DFT results

| formula | symmetry | case | method | remark | result |
|---|---|---|---|---|---|
| triclinic FeTi$_{2}$O$_{5}$ | P$\bar{1}$ | sulfur atom occupying an oxygen lattice site (next to 2 Fe and 2 Ti), sublattice concentration 1/20 | HSE06 | - | calculated HOMO-LUMO energy gap ΔE$_{HL}$ 1.689 eV; net spin magnetic moment per cell 0.000 Bohr magnetons; largest atomic spin magnetic moment 3.553 Bohr magnetons |
| cubic CuBC$_{4}$N$_{4}$ | P$\bar{4}$3m | zirconium atom occupying a copper lattice site, sublattice concentration 1/4 | RS-DDH | doubtful: the run may have ended in a false, metastable or unconverged electronic or spin state | calculated HOMO-LUMO energy gap ΔE$_{HL}$ 0.000 eV |
| Ga6AlP3As4 | Cm | Cd substituting for Ga (site 3 of 6), 1 in 18 | SCAN+rVV10 | - | calculated HOMO-LUMO energy gap ΔE$_{HL}$ 0.000 eV |
| monoclinic Zn$_{3}$Ta$_{2}$O$_{8}$ | C2/c | cobalt atom occupying a tantalum lattice site, sublattice concentration 1/4 | HSE06 | - | calculated HOMO-LUMO energy gap ΔE$_{HL}$ 2.098 eV; net spin magnetic moment per cell 2 Bohr magnetons; largest atomic spin magnetic moment 0.977 Bohr magnetons |
| huntite-type TmAl$_{3}$B$_{4}$O$_{12}$ | - | nitrogen atom occupying an oxygen lattice site (site 1 of 3), sublattice concentration 1/24 | r2SCAN0 | - | calculated HOMO-LUMO energy gap ΔE$_{HL}$ 5.186 eV; net spin magnetic moment per cell 5 Bohr magnetons; largest atomic spin magnetic moment 1.951 Bohr magnetons |
| tetragonal Hg$_{3}$ZnSe$_{4}$ | I$\bar{4}$2m | thallium atom occupying a mercury lattice site (site 2 of 2), sublattice concentration 1/12 | BLYP+D3 | - | calculated HOMO-LUMO energy gap ΔE$_{HL}$ 0.000 eV |
| Ag2ZnSnS4 | I-42m | Pd substituting for Ag, 1 in 8 | r²SCAN | - | calculated HOMO-LUMO energy gap ΔE$_{HL}$ 0.000 eV |
| rhombohedral Pb$_{4}$S$_{2}$SeTe | R$\bar{3}$m | neutral lead-on-tellurium antisite, cell size N$_{atoms}$ = 32 | HSE06 | - | calculated HOMO-LUMO energy gap ΔE$_{HL}$ 0.000 eV |
| orthorhombic HfPtSi | Pnma | - | N12-SX | - | calculated HOMO-LUMO energy gap ΔE$_{HL}$ 0.000 eV |
| monoclinic Sn$_{6}$Ge$_{7}$Si$_{3}$ | Pm | neutral tin-on-germanium antisite (site 2 of 7), cell size N$_{atoms}$ = 32 | HSE06 | - | calculated HOMO-LUMO energy gap ΔE$_{HL}$ 0.000 eV |
| tetragonal Ga$_{3}$As$_{2}$Sb | P$\bar{4}$m2 | germanium atom occupying an antimony lattice site, sublattice concentration 1/4 | MS1 | - | calculated HOMO-LUMO energy gap ΔE$_{HL}$ 0.000 eV |
| orthorhombic Zn$_{2}$NBr | Pna2$_{1}$ | carbon atom occupying a nitrogen lattice site, sublattice concentration 1/8 | GGA-PBEsol | - | calculated HOMO-LUMO energy gap ΔE$_{HL}$ 0.352 eV |
| cubic Nb$_{3}$Al$_{2}$C | P4$_{1}$32 | nickel atom occupying an aluminum lattice site, sublattice concentration 1/8 | GGA-PBEsol | - | calculated HOMO-LUMO energy gap ΔE$_{HL}$ 0.000 eV |
| triclinic Y$_{4}$Ru$_{6}$SiGe$_{9}$ | P$\bar{1}$ | dopants on nearby sites | HSE12s | - | calculated HOMO-LUMO energy gap ΔE$_{HL}$ 0.000 eV |
| orthorhombic MgO | Ibam | arsenic atom occupying an oxygen lattice site (site 2 of 3), sublattice concentration 1/24 | HSE06 | - | calculated HOMO-LUMO energy gap ΔE$_{HL}$ 1.545 eV; net spin magnetic moment per cell 1 Bohr magnetons; largest atomic spin magnetic moment 0.387 Bohr magnetons |
| In2Ga3AlSb6 | Pm | Mg substituting for Al, 1 in 4 | GGA-PBEsol | - | calculated HOMO-LUMO energy gap ΔE$_{HL}$ 0.000 eV |